With r²SCAN with independent particles and HSE06's gap, at long wavelengths, we obtain for PbBi2MgTi2O9 (P3c1) (gap: HSE06, wavelength: 450, thickness: 500) an index of refraction n(λ → ∞) at the independent-particle level of 2.38 and an IPA birefringence Δn(0) in the static limit of 0.104.